Simulation summary

Cs3Ag3P2 (R-3m) was studied in PBEsol, where its bulk modulus equals 24 GPa.
ordered In0.25Al0.75Sb0.75As0.25 (P3m1) was studied in BEEF-vdW, where its bulk modulus equals 46 GPa.
Within PBEsol, ordered Hg0.25Zn0.75Se0.5Te0.5 (Pm) is found to have a bulk modulus of 53 GPa.
Ca2SnSe2S (Imm2) was studied in PBEsol, where its bulk modulus equals 55 GPa.
LuInO3 (Imma) was studied in PBEsol, where its bulk modulus equals 154 GPa.
Al2Te3 (Imm2) was studied in r2SCAN, where its bulk modulus equals 26 GPa.
Within PET-MAD-S 1.6 (machine-learned potential), VRuP (F-43m) is found to have a bulk modulus of 199 GPa.
V3InO6 (R3) was studied in PBEsol, where its bulk modulus equals 213 GPa.
Within PBEsol, K3YI6 (R-3) is found to have a bulk modulus of 11 GPa.
Within r2SCAN, Na2AgAuF4 (Pm) is found to have a bulk modulus of 61 GPa.
Within PET-OMat-S (machine-learned potential), Ag4TiTeS3 (Cm) is found to have a bulk modulus of 39 GPa.
Pt2AgAu5 (I4/mmm) was studied in EAM (force field), where its bulk modulus equals 176 GPa.
Within PBEsol, Cu2In2SO3 (Cm) (remark: doubtful: the cells may differ in a second way, such as a distortion that only some of them made, so their differences needn't come from the stated change) is found to have a bulk modulus of 85 GPa.
LaLu2In3 (P4/mmm) was studied in PBEsol, where its bulk modulus equals 63 GPa.
Within PBEsol, ordered Ga1.5Al0.5AsBi (Pmm2) is found to have a bulk modulus of 53 GPa.
YAg5As (P4/mmm) was studied in PBEsol, where its bulk modulus equals 88 GPa.
SrPbAlTaO6 (F-43m) was studied in vdW-DF2, where its bulk modulus equals 161 GPa.
Within PBEsol, TaRuP (F-43m) is found to have a bulk modulus of 225 GPa.
vacancy-ordered double perovskite Cs2PdI6 was studied in PBEsol, where its bulk modulus equals 12 GPa.
Within PET-OMAD-S (machine-learned potential), MgSiAsP (I212121) is found to have a bulk modulus of 66 GPa.
Ti6Al2O (Fm-3m) was studied in PBEsol, where its bulk modulus equals 143 GPa.
Within HSE06, Ba2ZnSi (R3m) is found to have a bulk modulus of 21 GPa.
ordered Fe2Al0.5Ga0.5B2 (C2/m) was studied in PBEsol (remark: doubtful: it relaxed to a cell whose proportions differ from the given one's by over 8%), where its bulk modulus equals 220 GPa.
TaV2MoO6 (R3) was studied in SevenNet-l3i5 (machine-learned potential), where its bulk modulus equals 142 GPa.
Within r2SCAN, MgRh2O6 (P-31m) is found to have a bulk modulus of 134 GPa.
Zn2SiO4 (Pbam) was studied in PBEsol, where its bulk modulus equals 185 GPa.
VAs4 (C2/c) was studied in PET-OMat-S (machine-learned potential), where its bulk modulus equals 73 GPa.
Within HSE06, WPtCd (P4/nmm) is found to have a bulk modulus of 157 GPa.
ordered SrSn2Sb1.5As0.5 (Cm) was studied in PET-OMAD-S (machine-learned potential), where its bulk modulus equals 39 GPa.
Sr3SeTe2 (Immm) was studied in PET-OMat-S (machine-learned potential), where its bulk modulus equals 35 GPa.
NbPdPt (I4mm) was studied in PBEsol, where its bulk modulus equals 238 GPa.
Zr2PdSi2 (Immm) was studied in PBEsol, where its bulk modulus equals 165 GPa.